DFT results

According to DFT-r2SCAN, ordered Hf₂.₅Zr₀.₅N₂ (space group C2/m) has a bulk elastic modulus of 212 GPa.

According to DFT-PBEsol, ReB₃ (space group P-6m2) has a bulk elastic modulus of 337 GPa.

According to DFT-r2SCAN, Ca₂CdTe₃ (space group P-3m1) has a bulk elastic modulus of 44 GPa.

According to r²SCAN+U, ordered Cd₀.₅Zn₀.₅NiPtO₄ (space group C222₁) has a bulk elastic modulus of 175 GPa.

According to r²SCAN+rVV10, rock-salt MgS (space group Fm-3m) has a bulk elastic modulus of 82 GPa. Experiment gives MgS (Fm-3m) a bulk modulus of 78.9 GPa.

At the DFT-r2SCAN level, wurtzite-derived Zn₂PN₃ shows a bulk elastic modulus of 195 GPa.

According to DFT-r2SCAN, Zr2NbAl (space group Cmcm) has a bulk elastic modulus of 118 GPa.

According to DFT-r2SCAN, ordered Hg₀.₅Cd₀.₅In₂Se₄ (space group F-43m) has a bulk elastic modulus of 60 GPa.

According to DFT-r2SCAN, KSrSbO₃ (space group P2₁3) has a bulk elastic modulus of 30 GPa.

At the DFT-PBEsol level, ScHfIr4BeAl (space group P4/mmm) shows a bulk elastic modulus of 225 GPa.

At the DFT-r2SCAN level, Cs₂LiTaO₄ (space group Cmc2₁) shows a bulk elastic modulus of 32 GPa.

According to r²SCAN+rVV10, Bi2Nb3Te5 (space group P1) has a bulk elastic modulus of 34 GPa.

At the r²SCAN+U level, AlMo(BO₃)₂ (space group R-3) shows a bulk elastic modulus of 210 GPa.

According to DFT-r2SCAN, SrTa₃O₈ (space group Amm2) has a bulk elastic modulus of 207 GPa.

At the DFT-r2SCAN level, ZnMnS2 (space group I-42d) shows a bulk elastic modulus of 69 GPa.

According to DFT-r2SCAN, ZnAlON (space group Pmc2₁) has a bulk elastic modulus of 172 GPa.

According to DFT-r2SCAN, Li8CuAg2AuSb4 (space group I-42m) has a bulk elastic modulus of 54 GPa.

At the r²SCAN+U level, Ag2BiNi2V2O8(AsO4) (space group Cc) shows a bulk elastic modulus of 106 GPa.

At the DFT-PBEsol level, VW (space group Cmmm) shows a bulk elastic modulus of 259 GPa.

At the DFT-r2SCAN level, Sc₂NbRu₃ (space group Cmmm) shows a bulk elastic modulus of 184 GPa.

At the r²SCAN+U level, Cu₂TiTa₃O₁₁ (space group Cc) shows a bulk elastic modulus of 184 GPa.

At the DFT-r2SCAN level, Sn₅Te₆ (space group R-3m) shows a bulk elastic modulus of 29 GPa.

At the DFT-r2SCAN level, KAuO₂ (space group Pmmm) shows a bulk elastic modulus of 57 GPa.

According to DFT-r2SCAN, Nd₂Zn₆SnGe₂ (space group Amm2) has a bulk elastic modulus of 80 GPa.

According to DFT-r2SCAN, B₂P₂O₇F₂ (space group P3) has a bulk elastic modulus of 33 GPa.

At the DFT-r2SCAN level, HoTm₆S₈ (space group Fm-3m) shows a bulk elastic modulus of 94 GPa.

According to r²SCAN+U, LuCuO₂ (space group P6₃/mmc) has a bulk elastic modulus of 134 GPa.

At the r²SCAN+rVV10 level, LiAlSiS4 (space group I-4) shows a bulk elastic modulus of 39 GPa.

According to r²SCAN+rVV10, CsGa₃S₅ (space group P2₁/c) has a bulk elastic modulus of 24 GPa.

At the r²SCAN+rVV10 level, Pb₂PoTe (space group R-3m) shows a bulk elastic modulus of 44 GPa.

According to r²SCAN+rVV10, scheelite-type NaSmW₂O₈ (space group I-4) has a bulk elastic modulus of 87 GPa.

According to DFT-r2SCAN, AcTe (space group Pm-3m) has a bulk elastic modulus of 53 GPa.